First-principles data

Formula	Case	Theory	Remark	Intrinsic activation energy of the surface step, from the adsorbed reactant [eV]
breakdown of CH2C(O)CHCHCHCHCH already adsorbed on molybdenum (110) into CH2C(O)CHCHCH* and C2H2*	-	rev-vdW-DF2	this method missed its lab check	0.78
reaction Ru(C6H6)(chd)* → Ru(cyclo[CH2CHCHCHCHCH])(C6H6)* + H* on Ru(0001) precovered with 5.0 O per nm²	1.59 nm² cell, chd: 1,3-cyclohexadiene	RPBE//rev-vdW-DF2	the reactant is unbound in this method, so this means little	1.13